First-principles data

Calculations on the transition state in the aqueous oxidation of the Ge-H bond of Ge(GeH3)3-H (a cluster model of germanium) by H2O2 with HF (3 further explicit waters, etchant at 1 mol/L, its parts already together, one-step oxidation; at this point: Ge-O forms, H-O forms, Ge-H breaks, O-O breaks and H transfer) with B3LYP-D4/C-PCM yield a Ge-H distance (bond to the leaving group) of 1.642 Å, a magnitude of the imaginary frequency of 934 cm-1, a Ge-O distance (forming bond) of 2.992 Å and an angle between the forming bond and the bond to the leaving group of 10 degrees.

Calculations on the transition state in the aqueous oxidation of the Ge-H bond of GeH(SiH3)2-H (a cluster model of SiGe) by H2SO5 (3 further explicit waters, etchant at 1 mol/L, its parts already together, one-step oxidation; at this point: Ge-O forms, H-O forms, Ge-H breaks, O-O breaks and H transfer) with B3LYP-D4/C-PCM yield a Ge-H distance (bond to the leaving group) of 1.631 Å, a magnitude of the imaginary frequency of 778 cm-1, a Ge-O distance (forming bond) of 3.031 Å and an angle between the forming bond and the bond to the leaving group of 7 degrees.